Computed values

Task: estimate the HSE03 result for trigonal Sn$_4$CuAuNi$_2$ (P$\bar{3}$m1).
Answer: average DOS within approximately ±0.4 eV of the Fermi level 0.347 states/eV per atom